DFT results

compound, space group, case, experiment, theory, result
lithium beryllium phosphate, I4̄, -, -, DFT-PBE, D_calc 2.60 g cm⁻³; E_compound − E_competing phases -28 meV atom⁻¹; cohesive energy Ec 5.52 eV per atom
chalcopyrite CdGeAs2, I-42d, -, "density 5.6 g/cm³ (chalcopyrite, pycnometric)", DFT-PBEsol, D_calc 5.57 g cm⁻³; N(EF) 0.00 per eV per atom
CoFe₃V₂O₁₀, C2, -, -, r2SCAN+U, D_calc 4.16 g cm⁻³; E_compound − E_competing phases 42 meV atom⁻¹
Na₄CuMn₅O₁₀, P1̄, -, -, DFT-r2SCAN, D_calc 4.61 g cm⁻³; E_compound − E_competing phases 49 meV atom⁻¹
potassium phosphide, P6₃/mmc, -, -, DFT-PBE, D_calc 1.70 g cm⁻³; cohesive energy Ec 1.75 eV per atom
Tl₂CdF₄, P3̄m1, -, -, r2SCAN+rVV10, D_calc 7.70 g cm⁻³; E_compound − E_competing phases 52 meV atom⁻¹; cohesive energy Ec 3.48 eV per atom
Mn7O12, P-1, -, -, r2SCAN+U, D_calc 4.62 g cm⁻³; E_compound − E_competing phases 25 meV atom⁻¹
PbTeBr₆, R3̄, -, -, r2SCAN+rVV10, D_calc 5.09 g cm⁻³; E_compound − E_competing phases 51 meV atom⁻¹; cohesive energy Ec 2.41 eV per atom
ε-FeSi, P213, -, "density 6.171 g/cm³ (FeSi type, X-ray)", DFT-r2SCAN, D_calc 6.41 g cm⁻³; cohesive energy Ec 4.94 eV per atom; N(EF) 0.57 per eV per atom
iron(II) oxide, I4̄m2, -, "FeO (B1, Fm-3m): cohesive energy 4.85 eV per atom; FeO (cubic, Fm-3m): density 5700 kg/m³ (298 K)", r2SCAN+rVV10, D_calc 5.20 g cm⁻³; cohesive energy Ec 5.11 eV per atom
La₃SbTe₃, C2, -, -, r2SCAN+rVV10, D_calc 6.78 g cm⁻³; cohesive energy Ec 5.09 eV per atom
LaBiReO₅, C2/m, -, -, DFT-r2SCAN, D_calc 8.43 g cm⁻³; E_compound − E_competing phases 62 meV atom⁻¹; cohesive energy Ec 5.71 eV per atom
lithium chloride monoammoniate, P2₁, -, -, r2SCAN+rVV10, D_calc 1.44 g cm⁻³; E_compound − E_competing phases -25 meV atom⁻¹; cohesive energy Ec 3.43 eV per atom
TiF4, P21/m, no spin, "TiF4 (Pnma): density 2.798 g/cm³ (293.7 K), cohesive energy 5.06 eV per atom (heats of formation)", r2SCAN+rVV10, D_calc 3.01 g cm⁻³; cohesive energy Ec 5.34 eV per atom
Cs2MgMnF6, R3m, -, -, r2SCAN+U, D_calc 4.59 g cm⁻³; E_compound − E_competing phases -1 meV atom⁻¹
TlBa₂TaO₆, Fm3̄m, -, -, r2SCAN+rVV10, D_calc 8.47 g cm⁻³; cohesive energy Ec 5.97 eV per atom
Mn5Br12, P1, -, -, r2SCAN+U+rVV10, D_calc 4.39 g cm⁻³; N(EF) 0.15 per eV per atom
NaCu₂InI₆, Cm, -, -, DFT-r2SCAN, D_calc 5.05 g cm⁻³; E_compound − E_competing phases 58 meV atom⁻¹; cohesive energy Ec 2.47 eV per atom; N(EF) 0.19 per eV per atom
FeZrOF₅, Pmc2₁, -, -, DFT-PBE, D_calc 3.84 g cm⁻³; E_compound − E_competing phases 65 meV atom⁻¹; cohesive energy Ec 5.39 eV per atom
K₄ZnAs₂, R3̄m, -, -, DFT-r2SCAN, D_calc 2.42 g cm⁻³; E_compound − E_competing phases -65 meV atom⁻¹; cohesive energy Ec 2.11 eV per atom
Li₃Si, Cm, -, -, DFT-PBE, D_calc 1.27 g cm⁻³; cohesive energy Ec 2.56 eV per atom; N(EF) 0.22 per eV per atom
MnRhO₃, R3̄, -, -, r2SCAN+U, D_calc 6.44 g cm⁻³; E_compound − E_competing phases 43 meV atom⁻¹; N(EF) 0.34 per eV per atom
KTcO(AsO₄), C2/c, -, -, DFT-r2SCAN, D_calc 4.56 g cm⁻³; E_compound − E_competing phases 24 meV atom⁻¹; cohesive energy Ec 4.68 eV per atom
V₅W₂Os, Amm2, -, -, DFT-r2SCAN, D_calc 11.88 g cm⁻³; cohesive energy Ec 6.05 eV per atom; N(EF) 0.99 per eV per atom
SrPd₃H, Pm3̄m, -, -, DFT-r2SCAN, D_calc 8.95 g cm⁻³; cohesive energy Ec 3.69 eV per atom; N(EF) 0.224 per eV per atom
Ni₄MnO₅, I4/m, -, -, r2SCAN+U, D_calc 6.47 g cm⁻³; E_compound − E_competing phases 11 meV atom⁻¹
Li2AlCrO4, P2/m, -, -, r2SCAN+U, D_calc 3.88 g cm⁻³
NaAuO, I4/mmm, -, -, DFT-r2SCAN, D_calc 7.75 g cm⁻³; E_compound − E_competing phases 3 meV atom⁻¹; cohesive energy Ec 3.38 eV per atom
CrB-type ThIr, -, -, -, DFT-r2SCAN, D_calc 15.02 g cm⁻³; cohesive energy Ec 7.62 eV per atom; N(EF) 0.586 per eV per atom
Rb₂Pb(SeO₄)₂, R3̄m, -, -, DFT-r2SCAN, D_calc 5.20 g cm⁻³; E_compound − E_competing phases -16 meV atom⁻¹; cohesive energy Ec 3.80 eV per atom
hexagonal ε-niobium nitride, -, -, NbN (hexagonal): density 8.4 g/cm³; NbN (phase not stated): cohesive energy 7.51 eV per atom, DFT-PBE, D_calc 8.19 g cm⁻³; E_compound − E_competing phases -72 meV atom⁻¹; cohesive energy Ec 7.27 eV per atom; N(EF) 0.16 per eV per atom
Ca₂(CN₂)Cl₂, C2/m, -, -, DFT-r2SCAN, D_calc 2.48 g cm⁻³; E_compound − E_competing phases -21 meV atom⁻¹; cohesive energy Ec 5.20 eV per atom